{"formula": "silicon", "case": "defect pair of substitutional gold and substitutional indium, charge -1, spin 1/2, about Cs symmetry, nucleus: Si with 3 Si at 2.32 to 2.36 Å and 1 Au at 2.38 Å, with the most spin, mean of 2 alike", "xc": "r2SCAN on HSE06 geometries", "remark": "the isotropic part lacks core polarization", "A_iso(²⁹Si) [MHz]": -94.4, "²⁹Si dipolar hyperfine coupling T (A∥ = a_iso + 2T) [MHz]": -21.2}
{"formula": "β-Si3N4", "sg": "P63/m", "case": "Si on N's site next to Ti on Si's site, charge 0, spin 1/2, on the N site with 3 Si at a mean 1.73 Å, about Cs symmetry, nucleus: Si with 4 N at 1.72 to 1.73 Å, 3.53 Å from the atom with the most spin, mean of 2 alike", "xc": "HSE06", "remark": "the isotropic part lacks core polarization", "A_iso(²⁹Si) [MHz]": -13.1, "²⁹Si dipolar hyperfine coupling T (A∥ = a_iso + 2T) [MHz]": -0.64}
{"formula": "tetragonal hafnium silicate", "sg": "I41/amd", "case": "vanadium replacing hafnium, charge -2, spin 3/2, about C2v symmetry, nucleus: Si with 4 O at 1.60 to 1.64 Å, 3.73 Å from the atom with the most spin, mean of 2 alike", "xc": "r2SCAN on HSE06 geometries", "remark": "the isotropic part lacks core polarization", "A_iso(²⁹Si) [MHz]": -6.34, "²⁹Si dipolar hyperfine coupling T (A∥ = a_iso + 2T) [MHz]": -0.49}
{"formula": "4H-silicon carbide", "sg": "P63mc", "case": "defect pair of arsenic replacing silicon and vanadium replacing silicon, 4H polytype, charge 0, spin 1, on the hexagonal site of Si and the quasi-cubic site of Si, about Cs symmetry, nucleus: Si with 4 C at 1.85 to 1.91 Å, 3.01 Å from the atom with the most spin", "xc": "PBEsol on HSE06 geometries", "remark": "the isotropic part lacks core polarization", "A_iso(²⁹Si) [MHz]": -23.3, "²⁹Si dipolar hyperfine coupling T (A∥ = a_iso + 2T) [MHz]": -0.88}